DFT results

According to PBEsol, fluorite-type gold dialuminide (-1.2% (001) biaxial strain) (remark: without LO-TO splitting) has a highest zone-center phonon frequency of 276 cm-1.
At the PBEsol level, tetragonal HfPdCuGa2 (I-4m2) (remark: without LO-TO splitting) shows a highest zone-center phonon frequency of 299 cm-1.
At the PET-MAD-S 1.6 (machine-learned potential) level, tetragonal Rb2PdF5 (P4/mmm) (5 GPa) (remark: without LO-TO splitting) shows a highest zone-center phonon frequency of 574 cm-1.
At the PBEsol level, Ga3Al2P4As (R3m) (remark: without LO-TO splitting) shows a highest zone-center phonon frequency of 451 cm-1.